- h-BN [P63/mmc], Si on B's site next to a vacancy of B, at the measured lattice, charge -3, spin 1/2, about C1 symmetry, nucleus: B with 3 N at 1.42 to 1.47 Å, 3.23 Å from the atom with the most spin: DD-PBE0 on HSE06 geometries isotropic ¹¹B hyperfine coupling constant -0.80 MHz, b(¹¹B) (A∥ = a + 2b) 1.01 MHz, CQ(¹¹B) 3.59 MHz, Voronoi spin population of the atom 0.042 electrons